DFT results

Formula	Space group	Functional	ΔE_f [eV/atom]	experimental value
cesium potassium sodium arsenide CsKNaAs	P-3m1, no. 164	MACE-MPA-0 (machine-learned potential)	-0.36	-
MnRhPtAl	F-43m	MACE-MPA-0 (machine-learned potential)	-0.73	-
Au-Cu compound Au3Cu	Pm-3m, no. 221	DFT (PBEsol)	-0.02	Au3Cu (phase not stated): formation enthalpy -16.1 kJ/mol (298 K)
Mn2YSiP	I4mm, no. 107	TM	-0.91	-